Calculated properties

formula; system; functional; remark; result
hydroxylated hexagonal La2O3(0001), with 10.0 OH per nm²; "bis(ethylcyclopentadienyl)ruthenium adsorbed on a full inhibitor layer of aniline (bound by aniline + OH* → C6H6N* + H2O; 3.3 per nm²), 1.20 nm² cell, gas at 10 Pa"; transition-state theory on rev-vdW-DF2//r2SCAN+rVV10; "not checked against measurements; the slab has a lower form; the surface has many forms, and lower ones may exist; with estimated vibrations"; log10 of the equilibrium fractional coverage by the intact molecule at 250 °C, ignoring reactions -8.5
clean (110) surface of tungsten; "WF6 adsorbed on a full inhibitor layer of acetylacetone (enol) (bound by Hacac → C5H7O2* + ½ H2; 2.7 per nm²), surface cell area 1.48 nm²"; r2SCAN+rVV10; "not checked against measurements; the adsorbed precursor is ionized, so this holds only at about one per cell"; adsorption energy for molecular (undissociated) adsorption, negative if favorable -0.78 eV
a-HfO2 (6.7 OH/nm²); "reaction OctSH → C8H17S* + H* (by S-H scission; OctSH = 1-octanethiol), surface cell area 2.39 nm²"; r2SCAN+rVV10; one patch of a glass that a learned potential made; "d_TS(H–O) of the bond formed in the reaction 1.20 Å; d_TS(S–Hf) of the bond formed in the reaction 2.75 Å; d_TS(S–H) of the bond cleaved in the reaction 1.67 Å; lower bound on the saddle-point imaginary frequency 352 cm⁻¹"
bare TiN(100) slab; "reaction [C2H6N]* + Mo(cht)(CO)3 → [C2H6N]Mo(cht)(CO)2* + CO (Mo(cht)(CO)3 = tricarbonyl(cycloheptatriene)molybdenum) at a full inhibitor layer of bis(dimethylamino)dimethylsilane (bound by SiMe2(NMe2)2 → SiC4H12N* + C2H6N*; 1.1 per nm²), 1.78 nm² supercell, gas pressure 10 Pa"; transition-state theory on rev-vdW-DF2//r2SCAN+rVV10; "not checked against measurements; with estimated vibrations"; E_A (Arrhenius) for volatile product desorption at 250 °C 0.91 eV
a-SiO2 (4.1 OH/nm²); "reaction O-H* + Mo(MeCp)(CO)2(NO) → O-Mo(CO)2(NO)* + MeCpH (Mo(MeCp)(CO)2(NO) = dicarbonyl(methylcyclopentadienyl)(nitrosyl)molybdenum) at a full inhibitor layer of bis(dimethylamino)dimethylsilane (bound by SiMe2(NMe2)2 + H* → SiC4H12N* + C2H7N; 2.1 per nm²), 1.45 nm² supercell, gas pressure 10 Pa"; transition-state theory on optB88-vdW//r2SCAN+rVV10; "not checked against measurements; one patch of a glass that a learned potential made; the slab has a lower form; with estimated vibrations"; "E_A (Arrhenius) for volatile product desorption at 250 °C 0.62 eV; decadic logarithm of the rate constant for release of the gaseous product from the surface in s⁻¹ at 250 °C 11.7"
clean (10-10) surface of ruthenium; inhibitor layer of aniline (bound by aniline → C6H6N* + ½ H2), surface cell area 0.92 nm², 1.1 molecules nm⁻²; r2SCAN+rVV10; this form may be reached only by further steps; "fractional coverage based on van der Waals radii 0.41; maximum gap diameter, d_max 4.5 Å; mean vertical distance from the surface to the molecules' topmost atoms 2.7 Å"
bare Cu(111); "reaction AlCl3 → AlCl2* + Cl* at a full inhibitor layer of aniline (bound by aniline → C6H6N* + ½ H2; 5.4 per nm²), less one molecule per cell,, 1.48 nm² cell"; optB88-vdW//r2SCAN+rVV10; not checked against measurements; energy of the adsorbed products relative to the separated reactants -0.28 eV